Simulation summary

crystal & space group & system & method & result \\
\hline
PtAu$_4$ & I4/m & - & DFT (r2SCAN) & interband part of Im ε(ω) at a photon energy of 3 eV 10; interband part of Im ε(ω) at a photon energy of 5 eV 5.0 \\
MoAl$_2$ & Cmcm & - & DFT (r2SCAN) & 4d orbital population per Mo atom (occupied states) 5.7; E$_F$-referenced center of mass of the occupied Mo 4d partial DOS -2.12 eV; 3p orbital population per Al atom (occupied states) 2.0; E$_F$-referenced center of mass of the occupied Al 3p partial DOS -3.62 eV \\
Hf$_3$Ir$_2$Sn$_3$ & P$\bar{6}$2m & Ir-193 Mossbauer data & DFT (r2SCAN) & Ir isomer shift relative to Ir metal 0.76 mm/s \\
In$_2$USnTe$_4$ & P2/m & - & r²SCAN+rVV10 & EFG tensor eigenvalue V$_{zz}$ for Sn 3.84 ×10²¹ V/m²; tin electric field gradient (EFG) asymmetry parameter 0.05 \\
UPb$_3$Na$_2$Se$_6$ & No. 12 & - & r²SCAN+rVV10 & nearest-neighbour U–Se distance 2.83 Å; nearest-neighbour Pb–Se distance 2.98 Å; nearest-neighbour Na–Se distance 3.00 Å \\
Ca4MgZn5 & P4/mmm & - & DFT (r2SCAN) & optical dielectric constant (real part, 633 nm) -7.1; imaginary dielectric function ε$_2$(633 nm) 8.9 \\
Hg$_2$Cd$_3$SeS$_4$ & I$\bar{4}$m2 & - & r²SCAN+rVV10 & electron band mass 0.09 m₀ \\
Ru$_2$PdGa$_4$ & I4/mmm & - & DFT (r2SCAN) & average Bader charge of Ru -0.67 e; average Bader charge of Pd -0.63 e; average Bader charge of Ga 0.49 e \\